Calculated properties

AgKO5Y2 in P4/mbm, No. 127 was studied in r2SCAN, where its formation energy per atom equals -2.44 eV/atom.

Within r²SCAN+D4, Bi3O2S2I in P4nc is found to have an atomic volume of 22.9 A^3/atom.

MgMoNaO6Y (001) in Pc, No. 7 was studied in r2SCAN, where its surface energy σ equals 1.23 J m-2.

Within r2SCAN, the (20-23) surface of SmPd2Pb in P63/mmc is found to have a vacuum work function of 3.79 eV.

B4CaCr in Cmmm, No. 65 was studied in r2SCAN, where its mass per unit volume equals 3.75 g/cc, its energy relative to competing phases equals -5 meV/atom and its cohesive energy (E_coh) equals 5.49 eV/atom.

AsBiO4 in C2/c, No. 15 was studied in r²SCAN+rVV10, where its formation energy per atom equals -1.37 eV/atom. Experiment gives AsBiO4 (phase not stated) a formation enthalpy of -795.21 kJ/mol (298.15 K).

Al2SiTa (112) in I4/mmm, No. 139 was studied in r2SCAN, where its surface energy σ equals 0.99 J m-2.

AuNi12VZn2 (110) in I4/mmm, No. 139 was studied in r2SCAN, where its surface energy σ equals 2.23 J m-2.

Ge6SbSc2Te12Y in P-1, No. 2 was studied in r2SCAN, where its total magnetic moment per atom equals 0.00 μB per atom.

YMnFeO4 in P2/m was studied in r2SCAN, where its formation energy per atom equals -2.55 eV/atom.

Ba15O48PbSn15Th in P1, No. 1 was studied in B3LYP, where its total magnetic moment per atom equals 0.00 μB per atom.

Within r²SCANh, Cd8CuHg2MoSe4Te8 in Cm, No. 8 is found to have a max. atomic moment of 2.05 Bohr magnetons and a μ0M of 0.05 T.

Within r2SCAN, Ta7In2C6 in P-3m1 is found to have an atomic volume of 13.1 A^3/atom.

Within r2SCAN, RuV6W in P4/mmm, No. 123 (remark: the magnetic order is undecided) is found to have a max. atomic moment of 0.41 Bohr magnetons, a μ0M of 0.00 T, a magnitude of the spin polarisation P at the Fermi energy of 0.00 % and an E(lowest non-FM order) − E(FM) of -2 meV per magnetic atom.

B2KTa8Te8 in Cm, No. 8 was studied in r2SCAN, where its bulk modulus equals 22 GPa.

Within HSE06, La4Ga6O15 in Ima2 is found to have a computed smallest valence-to-conduction band separation at the same k-point of 4.73 eV and a computed E_gap with SO coupling of 4.72 eV.

BaRu6O12 in P4/n was studied in r2SCAN, where its total magnetic moment per atom equals 0.00 μB per atom.

Br6Rb2U in P21/c, No. 14 was studied in HSEsol, where its atomic volume equals 37.9 A^3/atom.

Within r2SCAN, In2PdPt (101) in Cmcm, No. 63 is found to have a surface energy σ of 0.90 J m-2.

Within r2SCAN, CdHg2S4Zn in P-4, No. 81 is found to have a total magnetic moment per atom of 0.00 μB per atom.

HgS in Pm-3n, No. 223 was studied in HSE06, where its computed band gap equals 0.65 eV. Measurements on HgS (phase not stated) find a band gap of 2.0 eV (pigment vermilion).

L12 FePt3 was studied in r2SCAN, where its total magnetic moment per atom equals 0.00 μB per atom. Experimentally, FePt3 (disordered fcc, Fm-3m) has a saturation moment per atom of 1 μB (disordered by cold working, low temperature).

AlLi2Pd (101) in P42/mmc, No. 131 was studied in r2SCAN, where its surface energy σ equals 1.02 J m-2.

Within r2SCAN, HfLu3O12V4 in P21/m, No. 11 is found to have a total magnetic moment per atom of 0.45 μB per atom.

C4N6Ni in P42/mnm, No. 136 was studied in r2SCAN, where its formation energy per atom equals 0.31 eV/atom.

Bi3Pt4Sb5 in P-1, No. 2 was studied in r2SCAN, where its total magnetic moment per atom equals 0.00 μB per atom.

Within r2SCAN, the (01-12) surface of CuNiO2 in R-3m is found to have a surface energy σ of 0.75 J m-2.

Within r2SCAN, GeHf2SiZn2 (110) in I4mm, No. 107 is found to have a surface energy σ of 1.16 J m-2.

Ba7Fe3GeKS16 in Pm, No. 6 was studied in HSE06, where its computed band gap equals 0.00 eV.

Within r2SCAN, ZrRh2 in Pnma is found to have a mass per unit volume of 10.23 g/cc, an energy relative to competing phases of 22 meV/atom, a cohesive energy (E_coh) of 6.33 eV/atom and a D(EF) of 0.53 per eV per atom.

O3SeSr in Pnma, No. 62 was studied in G0W0@r²SCAN, where its computed G0W0 band gap equals 6.90 eV.

CaMg2Te3 in P63/mmc was studied in r²SCAN+rVV10, where its formation energy per atom equals -1.29 eV/atom.